According to hybrid DFT (HSE06), neutral antisite Cu on the Ga sublattice in Ta4CuGa (#124) (24-atom host supercell, chemical potentials taken from the elemental phases) (remark: doubtful: it includes the strain energy of another functional's geometry) has a formation energy of 1.18 eV.

At the DFT-PBEsol level, neutral antisite Cu on the Co sublattice (4-fold site) in Y2CuCo3Ge4 (#115) (30-atom host supercell, chemical potentials taken from the elemental phases) shows a formation energy of -0.19 eV.

According to hybrid DFT (HSE06), a neutral Ga vacancy (site 6 of 6) in Ga6AlP3As4 (#44) (28-atom host supercell, chemical potentials taken from the elemental phases) (remark: doubtful: it includes the strain energy of another functional's geometry) has a formation energy of 4.73 eV.

According to WC, a neutral C interstitial in CaScSe2 (#129) (32-atom host supercell, chemical potentials taken from the elemental phases) (remark: doubtful: it includes the strain energy of another functional's geometry) has a formation energy of 2.19 eV.